Simulation summary

crystal, case, method, remark, thermochemical threshold energy at 0 K [eV]
gas-phase dissociative electron attachment e⁻ + MoCpBr2 → MoBr2⁻ + Cp, -, ωB97M-V//ωB97X-D3(BJ), not checked against measurements, 1.26
gas-phase dissociative ionization e⁻ + BiPh → Bi⁺ + Ph + 2 e⁻, -, ωB97M-V//ωB97X-D3(BJ), not checked against measurements; an atom's spin-orbit lowering may be too small, 9.54
gas-phase ion-pair formation e⁻ + EtNH2 → C2H5⁺ + NH2⁻ + e⁻, parent molecule: ethylamine, ωB97M-V//ωB97X-D3(BJ), not checked against measurements, 10.92
O⁺ fragment ion production via e⁻ + SO(OH)2 → S(OH)2 + O⁺ + 2e⁻ in the gas phase, parent molecule: sulfurous acid, CCSD(T)//ωB97X-D3(BJ), not checked against measurements, 18.40